We ran MACE-MPA-0 (machine-learned potential) on zinc incorporated on the indium sublattice (site 1 of 2) in In2Al5As7 (space group R3m, rhombohedral) (sublattice concentration 1/6) and found that its substitution energy E_sub is 0.04 eV.
When Co substituting for Pt in Ir2Pt (space group Cmcm) (1 in 12) is calculated with r2SCAN+rVV10 (remark: doubtful: it includes the strain energy of another functional's geometry), the substitution energy E_sub is -0.27 eV.
When Cl substituting for Te (site 3 of 4) in Cd3Hg3S2Te4 (space group Pm) (1 in 8) is calculated with DFT (r2SCAN), the substitution energy E_sub is -0.49 eV.
We ran SCAN+rVV10 on zinc incorporated on the silicon sublattice in CaCo2SiGe (space group I4mm, tetragonal) (sublattice concentration 1/5) (remark: doubtful: it includes the strain energy of another functional's geometry) and found that its substitution energy E_sub is 1.73 eV.